Calculated properties

At the r2SCAN+rVV10 level, one CO molecule in amorphous SiO2 of ordinary density, built by bond switching (at one cell's lowest site, centred 3 Å from the nearest atom of the undisturbed glass, closest contact C to O 2.97 Å, at rest) (remark: the glass is a bond-switching model) shows a Bader charge of the molecule of 0.00 e, a bond length in the molecule of 1.136 Å, a largest displacement of an atom of the glass of 0.04 Å and a strain energy of the glass of 0.01 eV.
At the r2SCAN meta-GGA level, a Zn atom (neighbours O at 1.87, 1.96 and 2.06 Å; H at 1.65 Å; nearest metal Ga at 2.76 Å; 1.65 Å from the defect) at an O vacancy holding one H (charge +1; as H on metal; the missing O was bonded to 2 In and 2 Zn; nearest metals Zn at 1.7 Å, In at 2.3 Å, Zn at 2.4 Å, In at 2.8 Å and Zn at 4.3 Å) in low-density amorphous structure of InGaZnO4 at 5.24 grams per cubic centimetre (remark: not checked against measurements; a learned potential made the glass; includes a lasting rearrangement of the glass; without the cell's charged background, about 0.2 eV higher per unit of positive charge; with the core hole its sign may differ) shows an initial-state Zn 1s binding-energy shift (relative to its element's mean in the defect-free film) of 0.75 eV and an initial-state Zn 1s binding-energy shift (relative to the same atom without the defect) of -0.05 eV.